compound, symmetry, method, volume per atom [Å³ per atom]
Hf4C2SbAs, P-6m2, r2SCAN, 17
As4 Cs4 Cu1 Ni3, No. 1, PBEsol, 29
Cr1 H6 Sc2, No. 225, HSE06, 8
K3 Li2 Na2 Rb1 Te4, No. 42, PET-OMat-S (machine-learned potential), 34